Simulation summary

1. atomic H adsorbed on bare cubic TaN(100), distorted, 0.65/nm² coverage: r²SCAN+rVV10 (remark: distant slab atoms move, so it may depend on the cell's size; the thin slab distorts; the surface is metastable, as it has a lower form) shortest bond from adsorbate H to surface Ta 1.79 Å